A surface Zr atom (bonded to 6 O, and to F of the adsorbate; 1.1 Å below the adsorbate-free surface's top heavy atom; one of 3 alike) beside intact adsorbed WF6 on pristine monoclinic ZrO2(-111) (coverage 0.75 per nm²) was studied in r²SCAN ΔSCF on r²SCAN+rVV10 geometries (remark: its lab check passed, but had no case like this; at best metastable, as a reacted form is lower; less sure for a transition metal in a compound), where its Zr 3d5/2 core-level shift with respect to the substrate line equals 0.22 eV, its Zr 3d5/2 CLS in the initial-state approximation, relative to the substrate peak equals 0.09 eV and its final-state term of ΔEB(Zr 3d5/2) relative to the substrate peak equals 0.13 eV.